* ordered Hf0.75Ti0.25Al2 (R3m, rhombohedral): r2SCAN meta-GGA density of states at the Fermi energy including spin-orbit interaction 0.24 per eV per atom, cohesive energy Ec including the spin-orbit interaction 4.76 eV/atom